With SevenNet-l3i5 (machine-learned potential), we obtain for SmSc2O4Cl (P4/mmm) an E_f of -3.13 eV/atom.
With MACE-MPA-0 (machine-learned potential), we obtain for Hf4Pd4BiSb3 (hafnium palladium bismuth antimonide) (Fmm2) (remark: doubtful: it includes the strain energy of another functional's geometry) an E_f of -0.47 eV/atom.
Calculations on Ga3AlPBi3 (Pmm2) with PET-MAD-S 1.6 (machine-learned potential) yield an E_f of -0.09 eV/atom.
Calculations on ordered Sr0.5Ca0.5Pt3Ga2 (P6/mmm) with WC (remark: doubtful: it includes the strain energy of another functional's geometry) yield an E_f of -0.86 eV/atom.
Calculations on InSiGe2C3N (Pm) with DFT (r2SCAN) yield an E_f of 0.12 eV/atom.
With r2SCAN+rVV10, we obtain for Pb2H4O2SSe (Pc) an E_f of -0.31 eV/atom.
With hybrid DFT (HSE06), we obtain for Hg3SSe2 (P3m1) (remark: doubtful: it includes the strain energy of another functional's geometry) an E_f of -0.27 eV/atom.
Calculations on In2Al4PSb5 (P3m1) with r2SCAN+D4 yield an E_f of -0.20 eV/atom.
Calculations on Na2TaVS4 (sodium tantalum vanadium sulfide) (P-6) with DFT (LDA) (remark: doubtful: it includes the strain energy of another functional's geometry) yield an E_f of -1.31 eV/atom.
With rev-vdW-DF2, we obtain for W2ZrS2Se4 (P3m1) an E_f of -0.80 eV/atom.
With DFT (PBEsol), we obtain for Ga5NP4 (Imm2) an E_f of -0.35 eV/atom.
Calculations on Fr4AgBr3 (francium silver bromide) (Cmmm) with DFT (PBEsol) yield an E_f of -1.28 eV/atom.
With rVV10, we obtain for C14H20MnN2S10 (P-1) an E_f of -0.08 eV/atom.
Calculations on Cd2GeSe4 (P1) with MACE-MPA-0 (machine-learned potential) yield an E_f of -0.41 eV/atom.
With DFT (r2SCAN), we obtain for plutonium monosulfide (PuS) (Pm-3m) an E_f of -2.03 eV/atom. In experiments on PuS (Fm-3m), the formation enthalpy is -2.2766 eV/atom (298 K).
With PET-OMat-S (machine-learned potential), we obtain for NbAl3CN3 (P3m1) an E_f of -0.69 eV/atom.
With optB88-vdW, we obtain for Hf4ZrN4 (hafnium zirconium nitride) (I4/m) (remark: doubtful: it includes the strain energy of another functional's geometry) an E_f of -1.92 eV/atom.
With PET-MAD-S 1.6 (machine-learned potential), we obtain for Au4AgSb (gold silver antimonide) (C2/m) (remark: doubtful: it relaxed to a cell whose proportions differ from the given one's by over 8%) an E_f of 0.06 eV/atom.
With DFT (PBEsol), we obtain for Lu2ScInN (lutetium scandium indium nitride) (P4/mmm) an E_f of -1.13 eV/atom.
Calculations on Hf2GaN (hafnium gallium nitride) (R3m) with DFT (PBEsol) yield an E_f of -1.25 eV/atom.
Calculations on MoTeSe (Pmn21) with rSCAN (remark: doubtful: it includes the strain energy of another functional's geometry) yield an E_f of -0.27 eV/atom.
Calculations on MoTiCSi (R3m) with DFT (LDA) (remark: doubtful: it includes the strain energy of another functional's geometry) yield an E_f of -0.48 eV/atom.
With SevenNet-l3i5 (machine-learned potential), we obtain for scandium niobate (ScNbO4) (Cmmm) an E_f of -2.96 eV/atom.
Calculations on Cu2In2O2SSe (P4mm) with DFT (LDA) yield an E_f of -0.81 eV/atom.